Computed values

ScN [Fm-3m], anion-plane coherent twin interface on (111), with a periodicity of 28 Å by r2SCAN (remark: not checked against measurements) => computed reference band gap, defect-free bulk 0.330 eV
CdSe [F-43m], intrinsic stacking fault on (111), repeated every 50 Å by HSE06 on r²SCAN geometries => computed reference band gap, defect-free bulk 1.486 eV
InP [F-43m], antiphase boundary with (110) as its boundary plane, with in-plane displacement from the ideal configuration, normal strain ε_⊥ = −3%, including work against constant σ_⊥, fault repeat distance 28 Å by HSE06 on r²SCAN geometries (remark: not checked against measurements) => computed reference band gap, defect-free bulk 1.374 eV
InAs [P63mc], prismatic stacking fault on (11-20), with a shift of 1/2[1-101], repeated every 30 Å by HSE06 on r²SCAN geometries (remark: not checked against measurements; the cell has little or no gap) => computed reference band gap, defect-free bulk 0.385 eV
BeSe [F-43m], (111) ISF, with a periodicity of 51 Å by HSE06 on r²SCAN geometries => computed reference band gap, defect-free bulk 3.487 eV
SiC [P63mc], single Shockley stacking fault (4,2) on (0001), 6H polytype, Zhdanov numbers counted towards the Si face, under 3% tensile strain along the plane's normal, counting the work against that constant stress, repeated every 47 Å by r2SCAN (remark: not checked against measurements) => computed reference band gap, defect-free bulk 2.270 eV
BAs [F-43m], (111) nanotwin three interplanar spacings thick, for the pair of interfaces, repeat distance 50 Å by r2SCAN (remark: not checked against measurements) => computed reference band gap, defect-free bulk 1.375 eV
C [Fd-3m], (111) ISF, in-plane biaxial strain of +2% (positive = tensile), periodic array with 47 Å spacing by HSE06 on r²SCAN geometries (remark: not checked against measurements) => computed reference band gap, defect-free bulk 5.177 eV